First-principles data

r2SCAN+rVV10 run on tetragonal TiNi2Si3 (I4/mmm), Cu_{Ni} center (5-fold site), 1 out of 16 (remark: doubtful: it includes the strain energy of another functional's geometry) finished: substitution energy = 1.5 eV
rVV10 run on anorpiment (As2S3), Pb_{As} center (site 1 of 4), 1 out of 16 finished: substitution energy = 0.3 eV
PET-OMAD-S (machine-learned potential) run on rock-salt InAs (Fm-3m), Na substituting for In, 1 in 16 finished: substitution energy = -0.1 eV
BEEF-vdW run on hexagonal Ti5Sn3 (P63/mcm), Cd_{Sn} center, 1 out of 12 (remark: doubtful: it includes the strain energy of another functional's geometry) finished: substitution energy = 1.4 eV
DFT-PBEsol run on monoclinic PtPd2Ni5Ge8 (Pm), Ru_{Pd} center (next to 6 Ge, 2 Ni and 2 Pt), 1 out of 4 finished: substitution energy = 0.4 eV
r2SCAN-L run on hexagonal TiNbCAs (P-6m2), Si_{As} center (next to 6 Ti), 1 out of 8 (remark: doubtful: it includes the strain energy of another functional's geometry) finished: substitution energy = 1.3 eV
DFT (LDA) run on cubic Sc4C3 (I-43d), As_{C} center, 1 out of 12 (remark: doubtful: it includes the strain energy of another functional's geometry) finished: substitution energy = -0.1 eV
PET-OMat-S (machine-learned potential) run on orthorhombic Si2GeSn (Fmm2), In_{Si} center, 1 out of 16 finished: substitution energy = 0.3 eV
DFT (r2SCAN) run on triclinic Ni3B (P1), Fe_{Ni} center (next to 3 B and 10 Ni), 1 out of 24 (remark: doubtful) finished: substitution energy = 0.2 eV
DFT (r2SCAN) run on chalcopyrite CdGeAs2 (I-42d), Lu substituting for Cd, 1 in 8 finished: substitution energy = -0.7 eV
PET-OMat-S (machine-learned potential) run on B2 VRu (Pm-3m), Sb_{V} center, 1 out of 16 finished: substitution energy = 0.4 eV
r2SCAN+SOC run on K2Mg3SiP4 (C2), Ag substituting for Mg (site 1 of 3), 1 in 9 finished: substitution energy = 2.3 eV
DFT (r2SCAN) run on CrCo5As (P4/mmm), Rh substituting for Co (12-fold site), 1 in 20 (remark: doubtful) finished: substitution energy = -0.4 eV
DFT-PBEsol run on monoclinic Hf2FeSi2 (C2/m), Al_{Si} center (next to 1 Fe, 7 Hf and 1 Si), 1 out of 12 finished: substitution energy = 1.3 eV
DFT (r2SCAN) run on rhombohedral Sc7CBr12 (R3), Cl_{Br} center (site 3 of 4), 1 out of 24 finished: substitution energy = -0.5 eV
hybrid DFT (HSE06) run on tetragonal In3S4 (I41/amd), Cd_{In} center (6-fold site), 1 out of 12 finished: substitution energy = -1.0 eV